Simulation summary

We ran r2SCAN meta-GGA on Rh2Be in I4/mmm and found that its resistivity at 300 K is 16.2 μΩ cm.

Experimentally, LaSi2 (tetragonal, I41/amd) has a resistivity of 236 μΩ cm. We ran r2SCAN meta-GGA on lanthanum disilicide in P6/mmm and found that its resistivity at 300 K is 31.6 μΩ cm.

When Na2LiTl2 in I4/mmm is calculated with DFT (PBEsol), the resistivity at 300 K is 16.9 μΩ cm.

When ZrNiP in P63/mmc is calculated with DFT (PBEsol), the resistivity at 300 K is 37.1 μΩ cm.

When NaPtH3 in Pm-3m is calculated with DFT (PBEsol), the resistivity at 300 K is 1.4 μΩ cm.

When B19 WIr in Pmma is calculated with r2SCAN meta-GGA, the resistivity at 300 K is 11.8 μΩ cm.

When Th2Al in I4/mcm is calculated with DFT (PBEsol), the resistivity at 300 K is 36.0 μΩ cm.

We ran DFT (PBEsol) on PaBC in Cmcm and found that its resistivity at 300 K is 13.2 μΩ cm.

When LiYCu2P2 in P-3m1 is calculated with DFT (PBEsol), the resistivity at 300 K is 27.8 μΩ cm.

We ran DFT (PBEsol) on Cu7Sb in P4/mmm and found that its resistivity at 300 K is 6.3 μΩ cm.

We ran r2SCAN meta-GGA on Zr2ZnGa3Al2 in I4mm and found that its resistivity at 300 K is 14.1 μΩ cm.

We ran r2SCAN meta-GGA on KIr2As2 in I4/mmm and found that its resistivity at 300 K is 29.9 μΩ cm.

When LaCuSb2 in P4/nmm is calculated with DFT (PBEsol), the resistivity at 300 K is 28.2 μΩ cm.

We ran DFT (PBEsol) on KPdH2 in P4/mmm and found that its resistivity at 300 K is 4.8 μΩ cm.

We ran r2SCAN meta-GGA on Ni2AlSi in P4/mmm and found that its resistivity at 300 K is 7.5 μΩ cm.

We ran r2SCAN meta-GGA on RbBaNiH6 in F-43m and found that its resistivity at 300 K is 26.2 μΩ cm.